Q: What does r2SCAN meta-GGA give for NiMoSi in P2₁/m?
A: The absorption of a small sphere in water (400 to 700 nm) is 13 μm²/μm³ and the absorption of a small sphere in water (700 to 1350 nm) is 4.8 μm²/μm³.

Task: estimate the r²SCAN+rVV10 result for PtBaP in P2₁/c.
Answer: absorption of a small sphere in water (400 to 700 nm) 15 μm²/μm³ and absorption of a small sphere in water (700 to 1350 nm) 3.2 μm²/μm³

Task: estimate the r2SCAN meta-GGA result for SrCaGe3 in Cmcm.
Answer: absorption of a small sphere in water (400 to 700 nm) 13 μm²/μm³ and absorption of a small sphere in water (700 to 1350 nm) 10 μm²/μm³

Q: What does r2SCAN meta-GGA give for IrCoCa in Imma?
A: The absorption of a small sphere in water (400 to 700 nm) is 16 μm²/μm³ and the absorption of a small sphere in water (700 to 1350 nm) is 4.9 μm²/μm³.

Task: estimate the r2SCAN meta-GGA result for Li2YScAg2In2 in P-4m2.
Answer: absorption of a small sphere in water (400 to 700 nm) 12 μm²/μm³ and absorption of a small sphere in water (700 to 1350 nm) 4.2 μm²/μm³

Task: estimate the r²SCAN+rVV10 result for In3SnSe4 in I4/mmm.
Answer: absorption of a small sphere in water (400 to 700 nm) 11 μm²/μm³ and absorption of a small sphere in water (700 to 1350 nm) 12 μm²/μm³

Task: estimate the r²SCAN+U result for Cr₂KO₄ in P2/m.
Answer: absorption of a small sphere in water (400 to 700 nm) 1.4 μm²/μm³ and absorption of a small sphere in water (700 to 1350 nm) 6.9 μm²/μm³

Task: estimate the r2SCAN meta-GGA result for Y6CO2N2 in C2/m.
Answer: absorption of a small sphere in water (400 to 700 nm) 25 μm²/μm³ and absorption of a small sphere in water (700 to 1350 nm) 15 μm²/μm³

Task: estimate the r²SCAN+rVV10 result for ThPo₂Cl₂ in C2/m.
Answer: absorption of a small sphere in water (400 to 700 nm) 21 μm²/μm³ and absorption of a small sphere in water (700 to 1350 nm) 5.4 μm²/μm³

Task: estimate the r2SCAN meta-GGA result for Hf₄PSe₅ in C2/m.
Answer: absorption of a small sphere in water (400 to 700 nm) 18 μm²/μm³ and absorption of a small sphere in water (700 to 1350 nm) 5.0 μm²/μm³

Task: estimate the r2SCAN meta-GGA result for Co₂MnCr in P4/mmm.
Answer: absorption of a small sphere in water (400 to 700 nm) 9.3 μm²/μm³ and absorption of a small sphere in water (700 to 1350 nm) 3.2 μm²/μm³

Q: What does r2SCAN meta-GGA give for Co₃YGe₂ in P6/mmm?
A: The absorption of a small sphere in water (400 to 700 nm) is 18 μm²/μm³ and the absorption of a small sphere in water (700 to 1350 nm) is 6.2 μm²/μm³.

Q: What does r²SCAN+rVV10 give for La₅GeTe₄ in I4/m?
A: The absorption of a small sphere in water (400 to 700 nm) is 15 μm²/μm³ and the absorption of a small sphere in water (700 to 1350 nm) is 16 μm²/μm³.

Task: estimate the r2SCAN meta-GGA result for ErZnIn in P63/mmc.
Answer: absorption of a small sphere in water (400 to 700 nm) 17 μm²/μm³ and absorption of a small sphere in water (700 to 1350 nm) 6.5 μm²/μm³

Q: What does r2SCAN meta-GGA give for ThCr2Si2-type Ir₂HoSi₂?
A: The absorption of a small sphere in water (400 to 700 nm) is 18 μm²/μm³ and the absorption of a small sphere in water (700 to 1350 nm) is 5.3 μm²/μm³.

Task: estimate the r2SCAN meta-GGA result for Chevrel-phase Mo₆SmS₈.
Answer: absorption of a small sphere in water (400 to 700 nm) 7.8 μm²/μm³ and absorption of a small sphere in water (700 to 1350 nm) 1.2 μm²/μm³

Task: estimate the r2SCAN meta-GGA result for In₄Pt₂YCa in Amm2.
Answer: absorption of a small sphere in water (400 to 700 nm) 16 μm²/μm³ and absorption of a small sphere in water (700 to 1350 nm) 6.0 μm²/μm³

Q: What does r2SCAN meta-GGA give for AlAu₂Y in P6₃/mmc?
A: The absorption of a small sphere in water (400 to 700 nm) is 21 μm²/μm³ and the absorption of a small sphere in water (700 to 1350 nm) is 6.7 μm²/μm³.

Task: estimate the r2SCAN meta-GGA result for VTi₅C₅ in C2/m.
Answer: absorption of a small sphere in water (400 to 700 nm) 13 μm²/μm³ and absorption of a small sphere in water (700 to 1350 nm) 5.2 μm²/μm³

Task: estimate the r2SCAN meta-GGA result for Ca4Ag3Au in Pmm2.
Answer: absorption of a small sphere in water (400 to 700 nm) 39 μm²/μm³ and absorption of a small sphere in water (700 to 1350 nm) 6.2 μm²/μm³

Task: estimate the r2SCAN meta-GGA result for IrLaP in I4₁md.
Answer: absorption of a small sphere in water (400 to 700 nm) 15 μm²/μm³ and absorption of a small sphere in water (700 to 1350 nm) 5.8 μm²/μm³

Q: What does r2SCAN meta-GGA give for Rh₅ZrSc₂Ge₂ in P4/mbm?
A: The absorption of a small sphere in water (400 to 700 nm) is 14 μm²/μm³ and the absorption of a small sphere in water (700 to 1350 nm) is 4.9 μm²/μm³.

Q: What does r2SCAN meta-GGA give for Ca2Ni4InSi3 in P-4m2?
A: The absorption of a small sphere in water (400 to 700 nm) is 27 μm²/μm³ and the absorption of a small sphere in water (700 to 1350 nm) is 5.8 μm²/μm³.

Q: What does r2SCAN meta-GGA give for PtIrSr₂N in P4/mmm?
A: The absorption of a small sphere in water (400 to 700 nm) is 21 μm²/μm³ and the absorption of a small sphere in water (700 to 1350 nm) is 5.4 μm²/μm³.